Simulation summary

## dimolybdenum nitride (Mo2N) (I41/amd, No. 141), free-standing 0.85 nm thick (100) film, 4 atomic layers
DFT-r2SCAN results
density of states at the Fermi level: 0.493 states/(eV atom)

## CoSi (P213), free-standing 0.62 nm thick (110) film, 12 atomic layers, both faces Si-terminated and cut 0.58 Å above the next Co/Si layer, with 3.7 Cl atoms/nm² adsorbed in an ordered layer on the top face
PBEsol on rescaled r²SCAN geometries results
remark: functionals differ widely on its moments
DOS at E_F per conductor atom: 0.612 states/(eV atom)